1. arsenic triselenide [C2/m]: r2SCAN+D4 theoretical density 5.22 g/cm3, E_hull (compound itself excluded from the hull) 28 meV atom⁻¹ [observed: As2Se3 (amorphous): density = 4.62 g/cm³ (290 K)]
2. BiGaO3 [Pm-3m]: r²SCAN theoretical density 9.48 g/cm3, E_hull (compound itself excluded from the hull) 218 meV atom⁻¹, atomisation energy per atom 4.21 eV atom⁻¹
3. Au5AgSe3 [P-1]: r2SCAN+rVV10 theoretical density 11.46 g/cm3, E_hull (compound itself excluded from the hull) 74 meV atom⁻¹, atomisation energy per atom 3.38 eV atom⁻¹, D(E_F) 0.05 per eV per atom
4. NiInO3 [Cmcm]: r2SCAN+U theoretical density 6.55 g/cm3, E_hull (compound itself excluded from the hull) 118 meV atom⁻¹, D(E_F) 0.04 per eV per atom
5. RhMo2Te4 [P1]: r2SCAN+rVV10 theoretical density 7.55 g/cm3, E_hull (compound itself excluded from the hull) 21 meV atom⁻¹, atomisation energy per atom 4.31 eV atom⁻¹
6. OsAu2O6 [P-1], spin polarisation off: r²SCAN theoretical density 7.99 g/cm3, atomisation energy per atom 4.07 eV atom⁻¹
7. InSiS [R-3m]: r2SCAN+rVV10 theoretical density 3.98 g/cm3, E_hull (compound itself excluded from the hull) 35 meV atom⁻¹, atomisation energy per atom 3.95 eV atom⁻¹
8. InSc3Se6 [Pna21]: r2SCAN+rVV10 theoretical density 4.76 g/cm3, E_hull (compound itself excluded from the hull) 66 meV atom⁻¹, atomisation energy per atom 4.74 eV atom⁻¹
9. Fe5Mn3B4 [Cmmm]: r²SCAN theoretical density 7.23 g/cm3, E_hull (compound itself excluded from the hull) 61 meV atom⁻¹, atomisation energy per atom 5.05 eV atom⁻¹, D(E_F) 0.54 per eV per atom
10. Fe8Pd9Pt9 [P4/m]: r²SCAN theoretical density 14.05 g/cm3, E_hull (compound itself excluded from the hull) 7 meV atom⁻¹, atomisation energy per atom 5.06 eV atom⁻¹, D(E_F) 0.62 per eV per atom
11. Ni3CoScAs4 [P3m1]: r2SCAN+rVV10 theoretical density 7.01 g/cm3, E_hull (compound itself excluded from the hull) 142 meV atom⁻¹, atomisation energy per atom 4.46 eV atom⁻¹, D(E_F) 0.53 per eV per atom
12. Al4Ge3 [P-4m2], no spin: r²SCAN theoretical density 3.89 g/cm3, atomisation energy per atom 3.67 eV atom⁻¹, D(E_F) 0.247 per eV per atom
13. Pd5Sc4Sr [P4/mmm]: r²SCAN theoretical density 6.91 g/cm3, E_hull (compound itself excluded from the hull) 10 meV atom⁻¹, atomisation energy per atom 4.68 eV atom⁻¹, D(E_F) 0.54 per eV per atom
14. zinc antimony nitride [Imm2]: r²SCAN theoretical density 6.33 g/cm3, E_hull (compound itself excluded from the hull) 79 meV atom⁻¹, atomisation energy per atom 3.27 eV atom⁻¹
15. SrMn3HfN5 [R3m]: r²SCAN theoretical density 6.71 g/cm3, E_hull (compound itself excluded from the hull) 158 meV atom⁻¹, atomisation energy per atom 5.02 eV atom⁻¹, D(E_F) 0.47 per eV per atom
16. MgAg2GeS4 [Pc]: r²SCAN theoretical density 4.08 g/cm3, E_hull (compound itself excluded from the hull) 0 meV atom⁻¹, atomisation energy per atom 3.55 eV atom⁻¹